First-principles data

Formula & System & Method & Remark & Result \\
\hline
bilayer of ZrSSe (S-Zr-Se from the bottom) on SnS$_2$ in AbC AcB stacking & stacking order: bottom → top, anions: uppercase, in-plane lattices: strained to match & optB86b-vdW & not checked against measurements; sensitive to the choice of valence shells & interlayer spacing between the facing atomic planes 3.018 Å \\
bilayer of α-In2Se3-type Ga2Te3 (fourfold side up) on α-In2Se3-type Ga2Te3 (fourfold side down) midway between AbBcA BcAaB and AbBcA CaBbC stacking & registry given bottom first, anions in caps & optB86b-vdW & not checked against measurements; rough, as the gap is nearly or fully closed; a layer's own planes slip at some shifts, so it may keep its form only by symmetry; sensitive to the choice of valence shells & interlayer spacing between the facing atomic planes 2.950 Å \\
AbC AcB antiparallel stacking of bilayer CdI$_2$-type ZnCl$_2$ & registry given bottom first, anions in caps & r2SCAN+rVV10 & - & interlayer spacing between the facing atomic planes 3.094 Å; interlayer breathing mode of rigid layers 36.9 cm-1 \\
parallel bilayer of CdI$_2$-type ZnI$_2$ in AbC AbC stacking & registry given bottom first, anions in caps & optB86b-vdW & not checked against measurements; sensitive to the choice of valence shells & interlayer spacing between the facing atomic planes 3.494 Å \\
monolayer ZrS2 on a polar monolayer of CuBiP2S6 & √3×√3 on 1×1 cells, rotated by 30°, the polar layer strained to fit, the polar layer's dipole away from ZrS2, which lies on its side without the Cu & rev-vdW-DF2 & not checked against measurements & interlayer spacing between the facing atomic planes 3.000 Å; electrostatic potential step (vacuum above minus below) -0.363 V \\
a parallel bilayer of CdI2-type CaCl2 in AbC AbC stacking & sites lettered from the bottom, anions in capitals & optB86b-vdW & not checked against measurements & interlayer spacing between the facing atomic planes 2.960 Å; interlayer shear mode of rigid layers 20.1 cm-1; interlayer breathing mode of rigid layers 38.8 cm-1 \\
bilayer of HfSSe (Se-Hf-S from the bottom) on HfSSe (S-Hf-Se from the bottom) in AbC AbC stacking & registry given bottom first, anions in caps & optB86b-vdW & not checked against measurements; sensitive to the choice of valence shells & interlayer spacing between the facing atomic planes 3.029 Å \\
a bilayer of SnSSe (Se-Sn-S from the bottom) on SnSSe (S-Sn-Se from the bottom) in AbC AcB stacking & sites lettered from the bottom, anions in capitals & optB86b-vdW & not checked against measurements; sensitive to the choice of valence shells & interlayer spacing between the facing atomic planes 3.006 Å \\